Q: What does RPBE give for Cl at the Σ11 [1-10] symmetric tilt grain boundary with (113) boundary plane in fcc Rh (GB solute coverage = 1.19 atoms nm⁻²) (remark: the same calculation in r2SCAN missed its lab check)?
A: The segregation energy from its most stable site in bulk Rh (negative if bound) (most stable site) is -0.74 eV.